Computed values

1. HfAlB₄ (Pmmm, orthorhombic): PBE density of states within about 0.2 eV of the Fermi level 0.145 states/eV per atom
2. ScZrPd₄ (F4̄3m, cubic): PBE density of states within about 0.2 eV of the Fermi level 0.873 states/eV per atom
3. ordered Zr₀.₅Ti₀.₅N (P4/mmm, tetragonal): PBE density of states within about 0.2 eV of the Fermi level 0.433 states/eV per atom, mean Fermi velocity 7.034 10⁵ m/s
4. HfCoNiSi₂ (I4̄m2, tetragonal): PBEsol density of states within about 0.2 eV of the Fermi level 0.693 states/eV per atom, spin polarisation near the Fermi level 5.27 %, largest spin moment on one atom 0.286 μB
5. SnZrSe₂Te₂, 2D slab, under an in-plane biaxial strain of +1.2%: PBEsol (remark: doubtful) density of states within about 0.2 eV of the Fermi level 0.230 states/eV per atom
6. ordered Si₀.₅Ge₀.₅ (P6₃/mmc, hexagonal): GFN1-xTB (tight binding) density of states within about 0.2 eV of the Fermi level 0.460 states/eV per atom, mean Fermi velocity 6.459 10⁵ m/s, shear modulus (Hill average) 35.18 GPa, Young's modulus (Hill average) 94.90 GPa, energy relative to the R-3m structure 386.6 meV/atom
7. TaVN₂ (P4/mmm, tetragonal), under 2.5 GPa: r²SCAN density of states within about 0.2 eV of the Fermi level 0.690 states/eV per atom
8. RuNi3CuAl5 (P4mm): LDA density of states within about 0.2 eV of the Fermi level 0.327 states/eV per atom
9. CsLiCoF₄ (P4/mmm, tetragonal): rVV10 (remark: not the ground state) density of states within about 0.2 eV of the Fermi level 0.646 states/eV per atom, spin polarisation near the Fermi level -100 %, largest spin moment on one atom 2.506 μB
10. TaHfSi₂ (Pmmn, orthorhombic): PBE density of states within about 0.2 eV of the Fermi level 0.413 states/eV per atom
11. Mn₃Co₃Sn₂ (P4̄m2, tetragonal), (001) biaxial strain, ε∥ = -2.4%, ε⊥ = 0: rSCAN density of states within about 0.2 eV of the Fermi level 0.596 states/eV per atom, spin polarisation near the Fermi level -17.56 %, largest spin moment on one atom 3.325 μB
12. Hf₂CSe₂ (I4/mmm, tetragonal): r²SCAN (remark: doubtful) density of states within about 0.2 eV of the Fermi level 0.061 states/eV per atom
13. Zr₂GeO₃ (P6̄m2, hexagonal), same cell size and shape as Ti₂GeO₃: PBE density of states within about 0.2 eV of the Fermi level 0.344 states/eV per atom
14. HfMoCN (R3m, rhombohedral): r²SCAN density of states within about 0.2 eV of the Fermi level 0.373 states/eV per atom, mean Fermi velocity 5.390 10⁵ m/s
15. Ru3Ni (P-6m2), +3% biaxial strain in the (0001) plane: WC density of states within about 0.2 eV of the Fermi level 1.018 states/eV per atom, mean Fermi velocity 3.963 10⁵ m/s, energy relative to the unstrained cell 41.96 meV/atom, mean in-plane stress, positive in tension 16.28 GPa
16. TiW₂ (P3̄m1, trigonal): r²SCAN density of states within about 0.2 eV of the Fermi level 0.979 states/eV per atom, mean Fermi velocity 3.826 10⁵ m/s